- dissociative electron capture by gaseous Ru(CO)₃(N₂) to form the Ru(CO)₂(N₂)⁻ anion and neutral CO: PBE0-D3(BJ)//ωB97X-D3(BJ) (remark: not checked against measurements) thermochemical threshold Eth(0 K) 0.22 eV
- amorphous 1:1:2 indium-gallium-zinc oxide, Zn atom (neighbours O at 1.83, 1.85 and 1.99 Å; nearest metal Ga at 2.75 Å; 2.39 Å from the defect) at an O vacancy (charge +2; the missing O was bonded to 1 Ga and 2 Zn; nearest metals Zn at 2.4 Å, Zn at 2.5 Å, Ga at 3.0 Å, Zn at 3.6 Å and Zn at 3.6 Å): LAK on r²SCAN geometries (remark: such values missed their lab check; a learned potential made the glass; the sign means little, as η is near 1) C_Q(⁶⁷Zn) 48.7 MHz, η (EFG) 0.80
- amorphous 1:3:2 indium-gallium-zinc oxide, O atom (bonded to 2 In and 1 Ga; 3.37 Å from the defect) at interstitial H (charge +1; as a hydroxyl; nearest metals Zn at 2.5 Å, In at 2.7 Å, Zn at 2.8 Å, Ga at 3.0 Å and Zn at 3.0 Å): HSE06 on r²SCAN geometries (remark: such values missed their lab check; a learned potential made the glass) ¹⁷O quadrupolar coupling constant C_Q 5.65 MHz
- layer of adsorbed C₆H₆ on Mo/Si-terminated tetragonal MoSi₂(110), 1.61 nm² cell: rev-vdW-DF2 (remark: not checked against measurements) average adsorption energy per adsorbate at a coverage of 0.6 nm⁻² (negative if bound) -0.78 eV, average adsorption energy per adsorbate at a coverage of 1.2 nm⁻² (negative if bound) -0.77 eV, average adsorption energy per adsorbate at a coverage of 1.9 nm⁻² (negative if bound) -0.76 eV, average adsorption energy per adsorbate at a coverage of 2.5 nm⁻² (negative if bound) -0.70 eV, average adsorption energy per adsorbate at a coverage of 3.1 nm⁻² (negative if bound) -0.67 eV, average adsorption energy per adsorbate at a coverage of 3.7 nm⁻² (negative if bound) -0.62 eV